[DFT-r2SCAN] SrIrNiSb2, (100) film, ca. 11 Å thick, in the ordered crystal's own setting: density of states within about 0.2 eV of the Fermi energy = 0.620 states/eV per atom
[DFT-r2SCAN] Ti2NiAl3, (10-10) film, about 9 Å thick (on the ordered crystal's own axes): density of states within about 0.2 eV of the Fermi energy = 0.567 states/eV per atom, spin polarization near the Fermi level = -15.04 %, largest on-site spin moment = 1.042 μB